1. CoPdNi(100) (space group C2/m), 5.3 Å thick: PBEsol+DMFT maximum dynamically screened moment of a d shell in the paramagnetic state 1.638 μ_B, largest instantaneous d-shell magnetic moment 1.881 μ_B
2. Rh<sub>3</sub>Sn (space group I4/mmm): PBEsol+DMFT maximum dynamically screened moment of a d shell in the paramagnetic state 0.228 μ_B, largest instantaneous d-shell magnetic moment 1.260 μ_B, quasiparticle mass renormalization 1.252
3. FeAg<sub>3</sub>F<sub>7</sub> (space group Cmmm), neutral missing F atom (V<sub>F</sub>) (4-fold site), 33-atom supercell: PBEsol+DMFT (remark: not the ground state) maximum dynamically screened moment of a d shell in the paramagnetic state 4.825 μ_B, largest instantaneous d-shell magnetic moment 4.841 μ_B
4. CoPt9Sn2 (space group P4/mmm), Zn substituting for Sn, 1 in 4: PBEsol+DMFT (remark: not the ground state) maximum dynamically screened moment of a d shell in the paramagnetic state 1.892 μ_B, largest instantaneous d-shell magnetic moment 2.075 μ_B
5. Ta<sub>2</sub>MnRu<sub>3</sub> (space group P4/mmm): PBEsol+DMFT maximum dynamically screened moment of a d shell in the paramagnetic state 3.802 μ_B, largest instantaneous d-shell magnetic moment 3.925 μ_B
6. WMn<sub>2</sub>Ga(110) (space group P4/mmm), 8.4 Å thick: PBEsol+DMFT maximum dynamically screened moment of a d shell in the paramagnetic state 1.661 μ_B, largest instantaneous d-shell magnetic moment 2.529 μ_B, quasiparticle mass renormalization 2.561
7. Ti₃AuN₂ (space group P6₃/mmc, hexagonal): PBEsol+DMFT maximum dynamically screened moment of a d shell in the paramagnetic state 0.128 μ_B, largest instantaneous d-shell magnetic moment 1.508 μ_B
8. Ir<sub>3</sub>Ni (space group Pmmm): PBEsol+DMFT maximum dynamically screened moment of a d shell in the paramagnetic state 0.135 μ_B, largest instantaneous d-shell magnetic moment 1.060 μ_B, quasiparticle mass renormalization 1.171